Calculated properties

Q: What does a dielectric-dependent hybrid with spin–orbit coupling give for Bi0.5Y0.5ScO3/Sr0.5Pb0.5Sn0.5Ti0.5O3 grown on K0.5Ag0.5NbO3(001)?
A: The hole barrier from the first layer into the second is 0.511 eV, the calculated first layer's gap is 4.19 eV and the calculated second layer's gap is 3.84 eV.

Q: What does HSE06 with spin–orbit coupling give for Al0.8125In0.1875N/Ga0.875In0.125N grown on ZnO(10−10) (remark: this method failed a lab check: barrier for holes)?
A: The hole barrier from the first layer into the second is -0.280 eV.

Q: What does a dielectric-dependent hybrid with spin–orbit coupling give for SrSnO3/LaScO3 grown on CaZr0.5Sn0.5O3(001)?
A: The hole barrier from the first layer into the second is -0.727 eV, the calculated first layer's gap is 4.56 eV and the calculated second layer's gap is 6.21 eV.

Task: estimate the a dielectric-dependent hybrid with spin–orbit coupling result for SrSnO3/PbHf0.75Ti0.25O3 on KNbO3(001).
Answer: hole barrier from the first layer into the second -1.60 eV, calculated first layer's gap 4.49 eV and calculated second layer's gap 3.01 eV